{"compound": "Hf-Pd-Sn compound HfPd₉Sn₂", "space_group": "P4/mmm", "method": "DFT (r2SCAN)", "shear modulus [GPa]": 72, "Young's modulus [GPa]": 189}
{"compound": "Y₇Ni₄ScF₃₂ (yttrium nickel scandium fluoride)", "space_group": "Cm", "method": "r2SCAN+U", "calculated band gap [eV]": 5.1}